r²SCAN predicts that an O atom (neighbours Ga at 1.82 Å (which has 3 O), Ga at 1.89 Å (5 O), In at 2.10 Å (6 O); 2.7 Å from the defect) at an O vacancy (charge 0; the missing O was bonded to 3 Ga; nearest metals Ga at 1.4 Å, Ga at 1.6 Å, Ga at 2.3 Å, In at 3.2 Å and In at 3.7 Å) in amorphous oxide of In and Ga in the atomic ratio 1:2 (remark: not checked against measurements; a learned potential made the glass; includes a lasting rearrangement of the glass; with the core hole its sign may differ) has a ΔE_B(O 1s, initial state) with respect to the pristine-film O average of -0.80 eV and an initial-state O 1s core-level binding energy shift relative to the same atom in the defect-free structure of -0.76 eV.
r²SCAN predicts that an O atom (bonded to 3 In and 1 Zn; 3.99 Å from the defect) at an O vacancy with one H 4.3 Å away (charge +1; as H on metal; the missing O was bonded to 3 Ga and 1 Zn; the metals nearest to the vacant site are Ga at 2.1 Å, Zn at 2.2 Å, Ga at 2.4 Å, Ga at 2.5 Å and Ga at 3.1 Å) in low-density amorphous structure of InGaZnO4 at 5.53 grams per cubic centimetre (remark: not checked against measurements; a learned potential made the glass; the structure isn't a minimum in HSE06; without the cell's charged background, about 0.2 eV higher per unit of positive charge; with the core hole its sign may differ) has a ΔE_B(O 1s, initial state) with respect to the pristine-film O average of 0.06 eV and an initial-state O 1s core-level binding energy shift relative to the same atom in the defect-free structure of -0.03 eV.
r²SCAN gives an O atom (bonded to 2 In and 1 Ga; to 3 In and 1 Ga without the defect; 2.19 Å from the defect) at interstitial H (charge -1; as a hydroxyl; nearest metals In at 2.6 Å, In at 2.6 Å, Ga at 2.8 Å, Ga at 2.9 Å and In at 2.9 Å) in amorphous oxide of In and Ga in the atomic ratio 2:1 (remark: not checked against measurements; a learned potential made the glass; it may ionize in a larger cell; metals trap two of the electrons, and in HSE06 such forms are almost never as stable as charge +1; includes a lasting rearrangement of the glass; without the cell's charged background, about 0.2 eV higher per unit of positive charge; with the core hole its sign may differ) a ΔE_B(O 1s, initial state) with respect to the pristine-film O average of -0.46 eV and an initial-state O 1s core-level binding energy shift relative to the same atom in the defect-free structure of -0.12 eV.